We ran HSE06 on AgPtCu10 (I4/mmm) and found that its density of states within about 0.4 eV of the Fermi level is 0.216 states/eV per atom and its energy of mixing from AgCu5 and PtCu5 in the P4/mmm structure is -2.471 meV/atom.
We ran r2SCAN on a neutral Cu vacancy in IrCuZn6 (Pmm2) (32-atom cell) and found that its density of states within about 0.4 eV of the Fermi level is 0.296 states/eV per atom.